Crystal & Space group & Case & Method & Remark & Result \\
\hline
InSe, doped with 10^17.45 cm⁻³ Cd, grown at 650 °C with anion share 0.8 & - & - & our DFT code (r2SCAN) & in holes, at the solubility limit & log10 of the doping limit in cm⁻³ 17.85 \\
Cu: the Cu(111) surface with 1 F and 2 S added, structure d7359c & - & - & r2SCAN & - & relative energy (starting structure = 0) -1.00 eV \\
thorium lead carbide Th3Pb2C2 & R-3m & - & the learned potential PET-MAD, at its own relaxed structure and not DFT's & - & volume V after geometry optimisation with a machine-learned force field 24.27 Å3/atom; E_f (MLIP energies, MLIP-relaxed geometries) -0.391 eV atom⁻¹; ΔE_MLIP vs. competing phases (all phases MLIP-relaxed) 127 meV/atom \\
ruthenium silicide Ru2Si & Pnma & (013)-oriented surface & r2SCAN & - & workfunction 4.82 eV \\
palladium phosphide Pd4P & P-421c & (212)-oriented surface & r2SCAN & - & surface energy σ 1.48 J m-2 \\
gallium aluminum sulfide GaAlS3 & P-3m1 & - & r2SCAN+D4 & - & mean atomic volume 20.0 Å3/atom \\
Pd/Au/Ag(111), 150 °C & - & - & our DFT code (PBE) & - & d-band centre position E_d -1.61 eV; min. ΔE_ex with the 2nd layer -0.52 eV; ν(M–CO) of atop CO 444 cm^-1; vibrational frequency of the C–O stretch of CO on the atop site 2053 cm^-1 \\
potassium tungsten arsenide KW2As2 & I4/mmm & - & r2SCAN & - & crystallographic density D_x 8.25 g/cm³; E_hull (compound itself excluded from the hull) 62 meV/atom; cohesion energy 4.74 eV atom⁻¹; N(E_F) 0.11 per eV per atom \\
WS2 grown in a hydrogen ambient (10^0 bar, 1100 °C, anion share 0.75) with Ta at a doping level of 10^20.7 cm⁻³ & - & - & VASP (PBEsol) & hydrogen from H2 or its compound with the anion, whichever gives it the lower chemical potential & log10 of the p-type carrier density in 1/cm³ 20.70; thermodynamic supersaturation -0.230 eV \\
BaSrPdAl & P3m1 & - & r2SCAN & - & mean atomic volume 38.0 Å3/atom \\
sodium lanthanum telluride NaLaTe2 & R-3m & - & r2SCAN & - & crystallographic density D_x 4.96 g/cm³; E_hull (compound itself excluded from the hull) -55 meV/atom; cohesion energy 4.05 eV atom⁻¹ \\
Si: silicon with 1 As and 1 B added, and 3 Si removed, structure c4116c & - & - & our DFT code (PBEsol) & - & relative energy (starting structure = 0) 0.13 eV \\
intermetallic CeRh3(111) slab & Pm-3m & - & PBE & - & workfunction 3.79 eV \\
−1% strained C-terminated 3C-SiC(111) surface functionalized with ⅔ CN and ⅓ Sb & - & - & PBEsol & counted from the hydrogen-terminated face & induced surface stress Δσ_s -8.06 N/m \\
ZnPoO3 & P4mm & - & r2SCAN+D4 & - & calculated energy gap 1.04 eV \\
{Ca10Lu1Y1}[Al3Sc3Mg2](Si12)O48:Ce phosphor & - & - & VASP (PBE) & - & host lattice parameter 12.152 Å; luminescence photon energy ħω_em 2.416 eV; vibrational broadening at 300 K 218 meV \\
intermetallic Rh3In6Sn(11-20) slab & R-3m & another cut of the same face & r2SCAN & - & workfunction 4.09 eV \\
NaLiBa2H6 & Fm-3m & - & r2SCAN & - & calculated energy gap 2.76 eV \\
intermetallic Th2Pd(101) slab & I4/mcm & - & PBE & - & surface energy σ 1.24 J m-2 \\
CsMgPt5Bi2 & Amm2 & - & r2SCAN+rVV10 & - & crystallographic density D_x 12.07 g/cm³; E_hull (compound itself excluded from the hull) 29 meV/atom; cohesion energy 4.70 eV atom⁻¹; N(E_F) 0.50 per eV per atom \\
GaAs (dopant: Zn, doping density: 10^19.3/cm³, growth: 480 °C at anion share 0.7) & - & - & our DFT code (r2SCAN) & - & log10 of the p-type carrier density in 1/cm³ 19.30; thermal ionisation energy of the acceptor 0.0222 eV; thermodynamic supersaturation -0.365 eV \\
intermetallic ThAgAu2(001) slab & Pmmn & - & PBE & - & CO adsorption energy (PBE) -1.26 eV \\
SnSrAs2O6 & R-3 & - & r2SCAN & - & net magnetization 0.00 μ_B/atom \\
RbLaSe2 & R-3m & - & r2SCAN+rVV10 & - & crystallographic density D_x 4.72 g/cm³; E_hull (compound itself excluded from the hull) -141 meV/atom; cohesion energy 4.70 eV atom⁻¹ \\